r²SCAN+rVV10 predicts that the (100) surface of Si0.5Ge0.5, reconstructed p(2×2) with buckled dimers and initially bare, after adsorbing 0.8 HF per square nanometre (1.23 nm² cell) (remark: from a provisional projection; one random arrangement of the alloy) has an average Ge-Si back-bond ICOHP before surface modification (bonds that stay intact, surface Ge that receives 1 added H) of -4.84 eV and a mean ICOHP of the intact Ge–Si back bonds after modification, for surface Ge bonded to 1 added H of -5.18 eV.